Computed values

Task: estimate the MACE-MPA-0+D3(BJ) (machine-learned potential) result for monoclinic As3In8P5 in Cm.
Answer: K0 67 GPa